Within r2SCAN ΔSCF on r2SCAN+rVV10 geometries, a surface Hf atom (bonded to 6 O, and to N of the adsorbate; 1.9 Å below the adsorbate-free surface's top heavy atom) beside reacted Hf(NMe2)4 (split into C6H19HfN3 (with H from the slab, on Hf and O) and C2H7N (with H from the slab, with no bond to the surface)) on (-111)-oriented monoclinic HfO2 with a hydroxylated surface holding 2.3 terminal OH, 2.3 bridged OH and 2.3 H2O per square nanometre (adsorbed at a surface density of 0.76 × 10¹⁴ per cm²) (remark: its lab check passed, but had no case like this; its calibration, in a metal, may not carry over; other products may be lower; less sure for a transition metal in a compound) is found to have a Hf 4f7/2 binding energy (referenced to the vacuum level of the adsorbate-free surface, calibrated to one measured line) of 20.79 eV.